HfTaB3 (space group Cmcm), (170) surface / r2SCAN / γ_surf: 3.21 J m⁻²
In2BaSiTeS5 (space group P31) / HSE06+D3 / calculated E_g: 2.62 eV
OsTi2O6 (space group Pbcn) / r2SCAN / largest local moment: 0.99 μ_B / saturation magnetisation μ_0M_s: 0.00 T / energy advantage of parallel spin alignment over the best alternative arrangement: -6 meV per magnetic atom
Cu4CsAs2 (space group R-3m) / r2SCAN / E_form: -0.22 eV per atom
ZnIr5Mg2B2 (space group P4/mbm), (1 1 0) slab / RPBE / C adsorption energy (RPBE): 0.90 eV / O adsorption energy (RPBE): -0.13 eV / RPBE adsorption energy of C relative to that of O: 1.03 eV
HfOSe (space group P213), N on O's site / the study of a defect (r2SCAN+rVV10, against HSE06's band edges) / mid-gap defect formation energy in the most favourable chemical-potential limit: 0.21 eV
AgCuPt2Sr5Sb4Cl2 (space group P3m1) / r2SCAN+rVV10 / density: 6.15 g/cm³ / formation energy ΔE_cp relative to the most competing phases: 187 meV/atom / cohesive energy per atom: 4.04 eV per atom / DOS(E_F): 0.34 per eV per atom
In4BaCs2B4N4 (space group P-6m2) / r2SCAN+rVV10 / K_0: 42 GPa
AlGa4BeIr6 (space group P21), (1 0 -1) slab / r2SCAN / γ_surf: 2.03 J m⁻²
Hf3N4 (space group I4/mmm), (1 0 0) slab / r2SCAN / work function Φ: 3.88 eV
Y2Ba3O6 (space group Cmce) / r2SCAN / E_form: -3.23 eV per atom
ScBiPrNaO6 (space group Pc) / r2SCAN / average volume per atom: 13.2 Å³/atom